Computed values

Task: estimate the PBE result for tetragonal Ba2TiSnO6 (P4/mmm, tetragonal) (biaxially strained by +0.5% in the (001) plane) (remark: doubtful).
Answer: harmonic average of the effective mass of holes over crystal directions 1.160 m_e

Q: What does PBE give for tetragonal Ca2ZrTiO6 (P4/mmm, tetragonal) (remark: doubtful)?
A: The harmonic average of the effective mass of holes over crystal directions is 1.488 m_e.

Q: What does SCAN give for orthorhombic Pb3F5Br (Cmc21, orthorhombic) (under 4.5 GPa pressure)?
A: The harmonic average of the effective mass of holes over crystal directions is 3.492 m_e.

Q: What does vdW-DF-C09 give for monoclinic Ta3NbN4O4 (Cm, monoclinic) (+3% biaxial strain in (001), no Poisson relaxation) (remark: doubtful)?
A: The harmonic average of the effective mass of holes over crystal directions is 2.114 m_e.

Q: What does PBE give for rhombohedral CdMn2ZnTe4 (R3m, rhombohedral) (uniaxial [11-20] strain of +0.8%) (remark: doubtful: the gap is so narrow that the bands may be inverted)?
A: The harmonic average of the effective mass of holes over crystal directions is 0.169 m_e.

Task: estimate the r²SCAN+D4 result for trigonal Mg2ZnO3 (P-3m1, trigonal) (uniaxial [0001] strain of +0.8%).
Answer: harmonic average of the effective mass of holes over crystal directions 1.103 m_e, ΔE vs. the undeformed cell 0.603 meV atom⁻¹ and axial stress under uniaxial loading (tensile positive) 2.586 GPa

Task: estimate the PBE result for monoclinic ordered Ga0.8Al0.2As (Cm, monoclinic).
Answer: harmonic average of the effective mass of holes over crystal directions 0.076 m_e

Q: What does LDA give for HfSnS4 (P3m1) (+0.75% shear strain between [1-100] and [11-20])?
A: The harmonic average of the effective mass of holes over crystal directions is 0.686 m_e, the ΔE vs. the undeformed cell is 0.222 meV atom⁻¹ and the shearing stress is 0.422 GPa.

Task: estimate the PBE+D3(BJ) result for rhombohedral ordered AlP0.5Sb0.5 (R3m, rhombohedral).
Answer: harmonic average of the effective mass of holes over crystal directions 0.231 m_e

Task: estimate the LDA result for monoclinic GaAl2N3 (Cm, monoclinic) (biaxially strained by +0.75% in the (010) plane).
Answer: harmonic average of the effective mass of holes over crystal directions 0.664 m_e

Q: What does LAK give for orthorhombic CuBiO2 (Immm, orthorhombic) (-2.25% biaxial strain in (010), no Poisson relaxation)?
A: The harmonic average of the effective mass of holes over crystal directions is 1.477 m_e, the ΔE vs. the undeformed cell is 12.31 meV atom⁻¹ and the avg. in-plane stress (+ = tension) is -4.803 GPa.

Task: estimate the PBE result for rhombohedral CsKH6SnO6 (R3, rhombohedral) (biaxially strained by +2% in the (0001) plane) (remark: doubtful).
Answer: harmonic average of the effective mass of holes over crystal directions 3.366 m_e

Q: What does LDA give for orthorhombic ordered Mg0.4Hg0.6Te (Imm2, orthorhombic)?
A: The harmonic average of the effective mass of holes over crystal directions is 0.085 m_e.

Q: What does PBEsol+D3 give for tetragonal SnMgO2 (P4mm, tetragonal) (remark: doubtful)?
A: The harmonic average of the effective mass of holes over crystal directions is 1.699 m_e.

Q: What does r²SCAN give for orthorhombic Al8AsPSb6 (Amm2, orthorhombic) ([001], [100] shear strain component = +3.6%) (remark: doubtful)?
A: The harmonic average of the effective mass of holes over crystal directions is 0.340 m_e.

Task: estimate the r²SCAN result for Zr3Si5C8 (P3m1) (+2% uniaxial strain along [0001], other dimensions held).
Answer: harmonic average of the effective mass of holes over crystal directions 0.398 m_e

Task: estimate the vdW-DF2 result for rhombohedral Zn2TiSnO6 (R3, rhombohedral) (uniaxial [0001] strain of +1%) (remark: doubtful).
Answer: harmonic average of the effective mass of holes over crystal directions 2.992 m_e

Task: estimate the GLLB-SC result for orthorhombic Ba3SrZr2O8 (Amm2, orthorhombic) (uniaxial [001] strain of -1.5%) (remark: doubtful).
Answer: harmonic average of the effective mass of holes over crystal directions 2.035 m_e

Task: estimate the r²SCAN result for monoclinic Mg4ZnCdO6 (Pm, monoclinic) (biaxially strained by +0.5% in the (001) plane) (remark: doubtful).
Answer: harmonic average of the effective mass of holes over crystal directions 1.873 m_e

Measurements on unstrained ZnS (phase not stated) find a hole mass of 0.57 m_e (weighted average).
Task: estimate the PBEsol result for hexagonal ZnS (P63mc, hexagonal) (+4.5% biaxial strain in (0001), no Poisson relaxation).
Answer: harmonic average of the effective mass of holes over crystal directions 0.363 m_e, ΔE vs. the undeformed cell 39.57 meV atom⁻¹ and avg. in-plane stress (+ = tension) 7.011 GPa

Q: What does GLLB-SC give for CO2 (P3221) (at 5 GPa) (remark: doubtful)?
A: The harmonic average of the effective mass of holes over crystal directions is 2.042 m_e.

Q: What does r²SCAN give for elpasolite Cs2LiYCl6 (Fm-3m, cubic) ([110] axis strained by +2%, remaining dimensions unchanged) (remark: doubtful)?
A: The harmonic average of the effective mass of holes over crystal directions is 1.665 m_e.

Task: estimate the PBEsol result for monoclinic RbGeI3 (P21/m, monoclinic).
Answer: harmonic average of the effective mass of holes over crystal directions 0.740 m_e

Q: What does PBE give for monoclinic YInGaN3 (C2/m, monoclinic)?
A: The harmonic average of the effective mass of holes over crystal directions is 0.665 m_e.

Task: estimate the PBE result for orthorhombic Cd4PTe2Br (Pmm2, orthorhombic) (uniaxial [100] strain of +2.4%).
Answer: harmonic average of the effective mass of holes over crystal directions 0.346 m_e, ΔE vs. the undeformed cell 2.503 meV atom⁻¹ and axial stress under uniaxial loading (tensile positive) 0.990 GPa

Q: What does GFN1-xTB (tight binding) give for W4Se7Te (Cm) (+0.8% uniaxial strain along [010])?
A: The harmonic average of the effective mass of holes over crystal directions is 0.961 m_e, the ΔE vs. the undeformed cell is 0.658 meV atom⁻¹ and the axial stress under uniaxial loading (tensile positive) is 1.391 GPa.

Task: estimate the PBEsol result for trigonal YScGa2O6 (P-3m1, trigonal) (biaxially strained by +1.5% in the (10-10) plane).
Answer: harmonic average of the effective mass of holes over crystal directions 1.160 m_e, ΔE vs. the undeformed cell 4.052 meV atom⁻¹ and avg. in-plane stress (+ = tension) 3.887 GPa

Q: What does GFN1-xTB (tight binding) give for a sheet of W3S4Se2?
A: The harmonic average of the effective mass of holes over crystal directions is 0.734 m_e.

Q: What does LDA give for monoclinic PdP2 (C2/c, monoclinic) (biaxially strained by +0.5% in the (001) plane)?
A: The harmonic average of the effective mass of holes over crystal directions is 0.807 m_e, the ΔE vs. the undeformed cell is 0.545 meV atom⁻¹ and the avg. in-plane stress (+ = tension) is 1.077 GPa.

Q: What does GLLB-SC give for a 2D sheet of GeP (-1% in-plane biaxial strain)?
A: The harmonic average of the effective mass of holes over crystal directions is 0.399 m_e.

Q: What does PBE give for ReO3-type WO3 (remark: doubtful)?
A: The harmonic average of the effective mass of holes over crystal directions is 1.734 m_e.

Q: What does mBJ give for tetragonal ZrO2 (-3.6% biaxial strain in (110), no Poisson relaxation) (remark: doubtful)?
A: The harmonic average of the effective mass of holes over crystal directions is 1.259 m_e.